Calculated properties

Formula  System  Functional  Remark  Result
α-cristobalite SiO2(101) with 4.9 single silanols per nm²  O atom (in Cl2HO3Si; bonded to H and O; accepting an H bond from O, donating an H bond to O) of the adsorbed product of the step O-SiHCl2* + O3 → O-SiCl2(OOOH)* (earlier: SiHCl3 binds at O-H and loses Cl as HCl), coverage 0.61 per nm²  r2SCAN ΔSCF on r2SCAN+rVV10 geometries  its lab check passed, but had no case like this; the product may have lower forms; less sure, as electrons probably drifted into a level that the hole pulls down  core-level O 1s binding energy (from the vacuum level of the adsorbate-free surface, calibrated to one measured line) 539.73 eV; core-level O 1s binding-energy shift (relative to the substrate's own line) 1.76 eV; final-state (screening) part of the O 1s shift (relative to the substrate's own line) -0.01 eV
clean (-111) face of HfO2 in the monoclinic phase  surface O atom (bonded to 2 Hf, and to Ti of the adsorbate; level with the adsorbate-free surface's top heavy atom; one of 2 alike) beside the adsorbed product of the step TiCl3* → TiCl2* + Cl* (earlier: TiCl4 dissociates at its bond to Cl), adsorbed at an areal density of 0.76/nm²  r2SCAN ΔSCF on r2SCAN+rVV10 geometries  its lab check passed, but had no case like this; the product may have lower forms  core-level O 1s binding energy (from the vacuum level of the adsorbate-free surface, calibrated to one measured line) 536.19 eV; core-level O 1s binding-energy shift (relative to the substrate's own line) 0.70 eV; initial-state part of the O 1s shift (relative to the substrate's own line) 0.83 eV; final-state (screening) part of the O 1s shift (relative to the substrate's own line) -0.13 eV
hydroxylated α-Al2O3(1-102) substrate with 4.1 × 10¹⁴ terminal and 4.1 × 10¹⁴ bridging OH groups per cm²  surface O atom (bonded to 2 H and Al; accepting an H bond from O, donating an H bond to O; 0.2 Å above the adsorbate-free surface's top heavy atom) beside reacted HBr (split into Br (on Al) and H (on O)), adsorbed at an areal density of 0.82/nm²  PBEsol ΔSCF on r2SCAN+rVV10 geometries  its lab check passed, but had no case like this; other products may be lower  core-level O 1s binding energy (from the vacuum level of the adsorbate-free surface, calibrated to one measured line) 538.81 eV; core-level O 1s binding-energy shift (relative to the substrate's own line) 2.95 eV
hydroxylated monoclinic ZrO2(-111) surface (4.5 bridging OH/nm²)  surface O atom (bonded to H and Zr; accepting an H bond from O; 0.4 Å above the adsorbate-free surface's top heavy atom) beside intact adsorbed SiH(NMe2)3, adsorbed at an areal density of 0.75/nm²  HSE06 ΔSCF on r2SCAN+rVV10 geometries  its lab check passed, but had no case like this; a bond of the surface opens  core-level O 1s binding energy (from the vacuum level of the adsorbate-free surface, calibrated to one measured line) 535.33 eV; core-level O 1s binding-energy shift (relative to the substrate's own line) 0.70 eV
(111) facet of Y2O3 in the bixbyite structure, hydroxylated to 3.1 bridging OH per nm²  surface O atom (bonded to H and 3 Y; 0.7 Å below the adsorbate-free surface's top heavy atom) beside reacted acetylacetone (enol) (split into C5H7O2 (on Y) and H (on O)), adsorbed at an areal density of 0.52/nm²  HSE06 ΔSCF on r2SCAN+rVV10 geometries  its lab check passed, but had no case like this; other products may be lower  core-level O 1s binding energy (from the vacuum level of the adsorbate-free surface, calibrated to one measured line) 535.56 eV; core-level O 1s binding-energy shift (relative to the substrate's own line) 2.75 eV
H-terminated Si(111) (one H per top-layer Si atom)  O atom (in C2H2F3O2; bonded to C, and to Si of the surface) of reacted CF3COOH (turned into C2H2F3O2 (with H from the slab, on Si)), adsorbed at an areal density of 0.87/nm²  PBEsol ΔSCF on r2SCAN+rVV10 geometries  other products may be lower  core-level O 1s binding energy (from the vacuum level of the adsorbate-free surface, calibrated to one measured line) 536.88 eV
clean wurtzite ZnO(10-10)  surface O atom (bonded to 3 Zn, and to Ga of the adsorbate; 0.1 Å above the adsorbate-free surface's top heavy atom; one of 2 alike) beside the adsorbed product of the step GaMe3 → GaMe2* + Me*, adsorbed at an areal density of 0.75/nm²  HSE06 ΔSCF on r2SCAN+rVV10 geometries  its lab check passed, but had no case like this; the product may have lower forms  core-level O 1s binding energy (from the vacuum level of the adsorbate-free surface, calibrated to one measured line) 535.16 eV; core-level O 1s binding-energy shift (relative to the substrate's own line) -0.21 eV
Si0.5Ge0.5(100)-(2×1), with one H on each dimer atom  O atom (in C9H21O3Ti; bonded to C and Ti; one of 3 alike) of the adsorbed product of the step Si-H* + Ti(OiPr)4 → Si-Ti(OiPr)3* + iPrOH, coverage 0.82 per nm²  PBEsol ΔSCF on r2SCAN+rVV10 geometries  its lab check passed, but had no case like this; one random arrangement of the alloy; the product may have lower forms  core-level O 1s binding energy (from the vacuum level of the adsorbate-free surface, calibrated to one measured line) 536.19 eV